Simulation summary

[RPBE on r²SCAN geometries] Ge on Ta's site in amorphous TaC, mean over sites (remark: not checked against measurements; a learned potential made the glass; some hops differ from the host atom's; only 2 sites gave a value; sites were chosen for an easy hop of the host's atom): binding energy to a neighbouring Ta vacancy (positive if they attract) = 0.25 eV, activation energy of the vacancy hop relative to Ta's own (barrier difference less binding) = -1.47 eV
[RPBE on r²SCAN geometries] indium in place of an tantalum atom in amorphous Ta50Si20N30, mean over sites (remark: not checked against measurements; a learned potential made the glass; sites were chosen for an easy hop of the host's atom): binding energy to a neighbouring Ta vacancy (positive if they attract) = 0.57 eV
[RPBE on r²SCAN geometries] Ga on Ta's site in amorphous Ru37Ta37N26, mean over sites (remark: not checked against measurements; a learned potential made the glass; only 2 sites gave a value; sites were chosen for an easy hop of the host's atom): binding energy to a neighbouring Ta vacancy (positive if they attract) = -0.16 eV, barrier to hop into a neighbouring Ta vacancy = 0.26 eV, activation energy of the vacancy hop relative to Ta's own (barrier difference less binding) = -1.07 eV
[RPBE on r²SCAN geometries] Bi on Ta's site in amorphous Ni50Ta50, mean over sites (remark: not checked against measurements; a learned potential made the glass; only 2 sites gave a value; sites were chosen for an easy hop of the host's atom): binding energy to a neighbouring Ta vacancy (positive if they attract) = 1.00 eV
[PBEsol on r²SCAN geometries] yttrium in place of an tantalum atom in amorphous Ta4N, mean over sites (remark: not checked against measurements; a learned potential made the glass; only 2 sites gave a value; sites were chosen for an easy hop of the host's atom): binding energy to a neighbouring Ta vacancy (positive if they attract) = 0.85 eV
[PBEsol on r²SCAN geometries] niobium in place of an tantalum atom in amorphous Ta40W35Si25, mean over sites (remark: not checked against measurements; a learned potential made the glass; only 2 sites gave a value; sites were chosen for an easy hop of the host's atom): binding energy to a neighbouring Ta vacancy (positive if they attract) = 0.05 eV, barrier to hop into a neighbouring Ta vacancy = 0.83 eV, activation energy of the vacancy hop relative to Ta's own (barrier difference less binding) = -0.10 eV